crystal & symmetry & system & functional & result \\
\hline
HfZrMoRh & P4mm & - & HSE06 & density of states N(E) averaged over approximately EF ± 0.2 eV 0.608 states/eV per atom; mean carrier speed at the Fermi energy 4.363 10⁵ m/s \\
Al3 Cu1 Rh2 W2 & P4mm, No. 99 & - & r2SCAN & density of states N(E) averaged over approximately EF ± 0.2 eV 0.486 states/eV per atom \\
Ge1 Mg1 V1 & P4/nmm, No. 129 & - & r2SCAN+D3(BJ)-ATM & density of states N(E) averaged over approximately EF ± 0.2 eV 0.491 states/eV per atom \\
Nb1 Ru1 Si1 & P-6m2, No. 187 & keeping the NbRuGe lattice & PBEsol & density of states N(E) averaged over approximately EF ± 0.2 eV 0.552 states/eV per atom; mean carrier speed at the Fermi energy 5.214 10⁵ m/s \\
Al1 Ni2 Y1 & P6₃/mmc, No. 194 & - & MS-B86bl & density of states N(E) averaged over approximately EF ± 0.2 eV 0.571 states/eV per atom \\
C1 Ge3 Si2 & P3m1, No. 156 & biaxial ε∥ = +2.4%, (11-20) plane & HSE06 & density of states N(E) averaged over approximately EF ± 0.2 eV 0.042 states/eV per atom \\
Ti3Ir2Ga3 & P-62m & on the lattice of Ti3Co2Ga3 & r2SCAN & density of states N(E) averaged over approximately EF ± 0.2 eV 0.301 states/eV per atom \\
Ag1 Bi1 Cu2 & Pmmn, No. 59 & keeping the InCu₂Bi lattice & r2SCAN & density of states N(E) averaged over approximately EF ± 0.2 eV 0.430 states/eV per atom \\